Computed values

dissociation of adsorbed H2 into 2 H adatoms on Mo(110) with N(CH3)2 preadsorbed at 2.7 nm⁻², supercell area of 1.12 nm² by harmonic transition-state theory on r2SCAN+rVV10//rev-vdW-DF2 (remark: the same calculation in rev-vdW-DF2 missed its lab check on clean surfaces' barriers) → log10(k_rev/s⁻¹) at 300 °C, per site at unit coverages 3.0, log10 of the reactive sticking coefficient at 300 °C, neglecting site blocking by the layer 0.0